Computed values

With r2SCAN + SOC, we obtain for Cu₂HgSnS₄ [Pmn2₁] (remark: The undoped crystal's own electrons and holes change the coefficient by 10 μV/K or more up to 10¹⁹ per cm³ at 300 K, up to 10²⁰ at 600 K and up to 10²⁰ at 900 K, and the second set's often at heavier doping and lower temperature too. Those values, of which some even have their sign reversed, hang on the gap, and on giving electrons and holes the same relaxation time. r2SCAN usually makes a gap too narrow. HSE06 gives these bands a gap of 0.74 eV) an intrinsic c-axis conductivity normalised by the relaxation time τ at 300 K of 0.47 ×10¹⁸ per Ω m s, an intrinsic c-axis conductivity normalised by the relaxation time τ at 600 K of 1.7 ×10¹⁸ per Ω m s and an intrinsic c-axis conductivity normalised by the relaxation time τ at 900 K of 3.4 ×10¹⁸ per Ω m s.

With HSE06 + SOC, we obtain for In4Te3 [Pnnm] an undoped electrical conductivity over relaxation time along the a axis at 300 K of 0.00017 ×10¹⁸ per Ω m s, an undoped electrical conductivity over relaxation time along the a axis at 600 K of 0.031 ×10¹⁸ per Ω m s, an undoped electrical conductivity over relaxation time along the a axis at 900 K of 0.27 ×10¹⁸ per Ω m s, a b-axis electrical conductivity per relaxation time σ/τ of the undoped material at 300 K of 0.00031 ×10¹⁸ per Ω m s, a b-axis electrical conductivity per relaxation time σ/τ of the undoped material at 600 K of 0.052 ×10¹⁸ per Ω m s and a b-axis electrical conductivity per relaxation time σ/τ of the undoped material at 900 K of 0.38 ×10¹⁸ per Ω m s.

Calculations on SnSe₅ [C2/m] with r2SCAN + SOC (remark: The undoped crystal's own electrons and holes change the coefficient by 10 μV/K or more up to 10¹⁸ per cm³ at 600 K and up to 10¹⁹ at 900 K, and the second set's often at heavier doping and lower temperature too. Those values, of which some even have their sign reversed, hang on the gap, and on giving electrons and holes the same relaxation time. r2SCAN usually makes a gap too narrow. HSE06 gives these bands a gap of 0.76 eV) yield a smallest principal value of intrinsic σ/τ at 300 K of 0.00010 ×10¹⁸ per Ω m s, a smallest principal value of intrinsic σ/τ at 600 K of 0.042 ×10¹⁸ per Ω m s and a smallest principal value of intrinsic σ/τ at 900 K of 0.40 ×10¹⁸ per Ω m s.

With r2SCAN + SOC, we obtain for LiSbS2 [C2/c] (remark: The undoped crystal's own electrons and holes change the coefficient by 10 μV/K or more up to 10¹⁸ per cm³ at 600 K and up to 10¹⁹ at 900 K, and the second set's often at heavier doping and lower temperature too. Those values hang on the gap, and on giving electrons and holes the same relaxation time. r2SCAN usually makes a gap too narrow. HSE06 gives these bands a gap of 0.92 eV) a σ/τ (undoped, best-conducting axis, 300 K) of 4.9e-05 ×10¹⁸ per Ω m s, a σ/τ (undoped, best-conducting axis, 600 K) of 0.038 ×10¹⁸ per Ω m s, a σ/τ (undoped, best-conducting axis, 900 K) of 0.44 ×10¹⁸ per Ω m s, an undoped electrical conductivity normalised by relaxation time τ (second principal axis, 300 K) of 3.1e-05 ×10¹⁸ per Ω m s, an undoped electrical conductivity normalised by relaxation time τ (second principal axis, 600 K) of 0.027 ×10¹⁸ per Ω m s and an undoped electrical conductivity normalised by relaxation time τ (second principal axis, 900 K) of 0.33 ×10¹⁸ per Ω m s.